When the gas-phase oxidative addition Co(CO)2(NO) + CH3CH2I → Co(C2H5)I(CO)2(NO) is calculated with transition-state theory with Eckart tunneling on ωB97M-V//ωB97X-D3(BJ) (remark: this method missed its lab check on rates; spin-contaminated; may be far slower at low pressure; backside and radical paths weren't searched), the log10 P_rxn (per collision, T = 100 °C, high-pressure limit) is -15.9, the log10 P_rxn (per collision, T = 200 °C, high-pressure limit) is -13.8, the log10 P_rxn (per collision, T = 300 °C, high-pressure limit) is -12.4 and the log10 P_rxn (per collision, T = 400 °C, high-pressure limit) is -11.4.